formula  space group  case  method  remark  result  experiment
ordered AlAs0.5Sb0.5  R3m  +1% uniaxial strain along [0001]  r2SCAN+D3(BJ)  -  calculated smallest direct gap 0.889 eV  -
Sc2SbSe  P4/mmm  on the lattice of In2SbSe  DFT (LDA)  -  density of states within about 0.2 eV of the Fermi level 0.578 states/eV per atom; mean Fermi velocity 4.507 10⁵ m/s  -
La3ZnN3  P4/mmm  -  r2SCAN+SOC  -  volume 18.2 Å³/atom  -
CsLaTe2  R3m  -  TASK  -  hole mass (harmonic mean over directions) 0.738 m_e  -
stannite Cu2HgGeS4  I-42m  +2.25% shear strain between [001] and [110]  DFT (r2SCAN)  -  mean distance to the nearest neighbour 2.303 Å; shortest distance from S to its first shell of neighbours 2.251 Å; longest distance from S to its first shell of neighbours 2.579 Å  -
ZrSi2C3  I-4m2  -  DFT (PBEsol)  doubtful: the cell is unstable against strain in DFT  elastic constant C11 370.7 GPa; elastic constant C12 48.35 GPa; elastic constant C13 130.7 GPa; elastic constant C33 307.7 GPa; elastic constant C44 -16.45 GPa  -
Rb2HfCl2I4  C2/m  +1% uniaxial strain along [100], other dimensions held  PET-OMat-S (machine-learned potential)  without LO-TO splitting  highest zone-center phonon 281 cm-1  -
beta-GaS  P63/mmc  +2.25% uniaxial strain along [0001], other dimensions held  r2SCAN+D3(BJ)  -  calculated band gap 2.11 eV  unstrained GaS (P63/mmc): band gap 2.5 eV
ordered Ge0.5Si2.5N4  F-43m  -1.6% uniaxial strain along [111]  DFT (r2SCAN)  -  lattice constant a 7.775 Å; density 4.596 g/cm³; mean distance to the nearest neighbour 1.821 Å; shortest distance from Ge to its first shell of neighbours 1.823 Å; longest distance from Ge to its first shell of neighbours 1.840 Å; mean transverse strain 0.171 %  -
Zn3SSe2  Immm  -  PET-OMat-S (machine-learned potential)  -  formation energy -0.43 eV/atom  -
MnCo2Ni2  C2/m  -  MEAM (force field)  doubtful: the cell and its end members may not have kept one structure  energy of mixing from MnNi4 and MnCo4 in the I4/m structure -6.339 meV/atom  -
CoAgSn4  P4/mmm  on the lattice of CoCuSn4  HSE03  -  lowest optical phonon at the zone centre (negative if imaginary) 74.67 cm⁻¹  -